- Hf$_{2}$Pt$_{4}$Se$_{8}$TeS$_{3}$ in P1: HSE06+D3(BJ) calculated band gap 1.04 eV
- Ru3Ni in P-6m2, (11-20) surface, 4.0 Å film: SevenNet-0 (machine-learned potential) specific surface energy 2.89 J/m2